Calculated properties

bare Pt(111) versus amorphous HfO2 with 6.7 OH per nm², initial uptake of MoO2Cl2 after the inhibitor (dimethylamino)trimethylsilane (100 Pa; a full layer wherever it stays), precursor at 10 Pa; transition-state theory on rev-vdW-DF2//r2SCAN+rVV10 (no better than guessing on published processes) (remark: this method missed its lab check on sticking probabilities; first steps on ideal surfaces, not a film's selectivity; one patch of a glass that a learned potential made; the limits are for a further step that takes 1 s or no time; this approach missed its lab check on selectivity; uptake on Pt(111) may be too high); lower limit of log10 of the uptake-rate ratio Pt(111)/HfO2 at 250 °C: -5.5; log10(uptake rate on Pt(111) / uptake rate on HfO2) at 250 °C, upper limit: 5.0